First-principles data

Calculations on the (001) surface of Ga2Al2GeO8 (C2/m) (15.2 Å film) with DFT (PBEsol) yield an ionization potential of 6.77 eV. With r2SCAN+D3(BJ), we obtain for a neutral missing antimony atom (v_Sb) (site 1 of 4) in Sb6SSe4Te4 (Cm, #8) (30-site supercell) a mean outward shift of the defect site's first shell of neighbours of 0.154 Å and a largest shift of a host atom of 0.576 Å. Calculations on a neutral missing arsenic atom (v_As) (next to 4 Al) in GaAl2PAs2 (P3m1, #156) (+1.5% biaxial strain in the (0001) plane of the ordered structure, 24-atom supercell) with DFT (PBE) yield a mean outward shift of the defect site's first shell of neighbours of -0.180 Å and a largest shift of a host atom of 0.458 Å. Calculations on K8Sn3SiO12 (Pm, #6) with SevenNet-0+D3(BJ) (machine-learned potential) yield an energy of formation of -1.90 eV per atom. Calculations on a neutral missing nitrogen atom (v_N) (site 4 of 6) in GaAlN2 (Cm, #8) (24-site supercell, all Δμ = 0 relative to the elemental phases) with DFT (PBEsol) yield a defect formation energy of 4.55 eV. With HSE06@PBE, we obtain for the (11-20) CdZnSeTe surface (R3m, #160) (slab thickness = 4.4 Å) an electron affinity of 3.31 eV. With DFT (PBE), we obtain for the (1 0 0) FeB-type hafnium monosilicide surface (slab thickness = 13.8 Å) a density of states within about 0.2 eV of the Fermi level of 0.492 states/eV per atom. With DFT (PBE), we obtain for the (1 0 0) GaAl4As5 surface (Imm2, #44) (slab thickness = 8.0 Å) an electron affinity of 4.17 eV.